| Crystal | Space group | Functional | Energy of the cheapest swap of two unlike atoms [eV] |
|---|---|---|---|
| TaRhTe2 | P3m1 | r2SCAN+rVV10 | 4.66 |
| hexagonal NbKTe₂ | #194 | r2SCAN+rVV10 | 4.10 |
| hexagonal TaNaTe₂ | #194 | r2SCAN+rVV10 | 4.73 |
| tetragonal SnHgAs₂ | #122 | r2SCAN+rVV10 | 0.66 |
| orthorhombic NiScAs | #62 | r2SCAN | 3.59 |
| SrSnAs2 | I4/mcm | r2SCAN+rVV10 | 1.97 |
| NaNbTe2 | P63/mmc | r2SCAN+rVV10 | 4.04 |
| rhombohedral TlSbTe₂ | #166 | r2SCAN+rVV10 | 0.96 |
| tetragonal SnCaAs₂ | #140 | r2SCAN+rVV10 | 1.77 |
| AgCdInS3 | Cc | r2SCAN | 0.18 |
| monoclinic HfCu₂Te₃ | #12 | r2SCAN+rVV10 | 2.04 |
| monoclinic LaNaS₂ | #10 | r2SCAN | 0.10 |
| cubic NiYSb | #216 | r2SCAN | 7.10 |